{"compound": "Y4TiN4", "space_group": "#166", "system": "neutral vacancy on the N sublattice, N-rich", "method": "r2SCAN meta-GGA", "E_form [eV]": 3.3}
{"compound": "Y5ThN6", "space_group": "#12", "system": "neutral vacancy on the N sublattice, N-rich", "method": "r2SCAN meta-GGA", "E_form [eV]": 4.3}
{"compound": "RbBi4Se7", "space_group": "C2/m", "system": "neutral Se vacancy, Se-rich", "method": "r2SCAN meta-GGA", "E_form [eV]": 0.6}
{"compound": "Y2Cu2Ag", "space_group": "#65", "system": "neutral vacancy on the Cu sublattice, Cu-rich", "method": "r²SCAN+rVV10", "E_form [eV]": 0.8}
{"compound": "DyFe6Ge6", "space_group": "#63", "system": "neutral vacancy on the Fe sublattice, Fe-rich", "method": "r2SCAN meta-GGA", "E_form [eV]": 1.1}
{"compound": "beta-Li3AsO4", "system": "neutral vacancy on the O sublattice, O-rich", "method": "r2SCAN meta-GGA", "E_form [eV]": 3.5}
{"compound": "Y(SH)2Cl", "space_group": "#11", "system": "neutral vacancy on the Y sublattice, Y-rich", "method": "r²SCAN+rVV10", "E_form [eV]": 8.4}
{"compound": "LiMgPdSn-type VFeCoSi", "system": "neutral vacancy on the Co sublattice, Co-rich", "method": "r2SCAN meta-GGA", "E_form [eV]": 0.9}
{"compound": "ZrCoSn", "space_group": "#189", "system": "neutral vacancy on the Zr sublattice, Zr-rich", "method": "r2SCAN meta-GGA", "E_form [eV]": 3.3}
{"compound": "MgZrO3", "space_group": "#148", "system": "neutral vacancy on the O sublattice, O-rich", "method": "r2SCAN meta-GGA", "E_form [eV]": 7.1}
{"compound": "HgGeSe", "space_group": "P21/m", "system": "neutral Se vacancy, Se-rich", "method": "r²SCAN+rVV10", "E_form [eV]": 1.5}
{"compound": "MgGa2SnN4", "space_group": "#31", "system": "neutral vacancy on the N sublattice, N-rich", "method": "r2SCAN meta-GGA", "E_form [eV]": 2.5}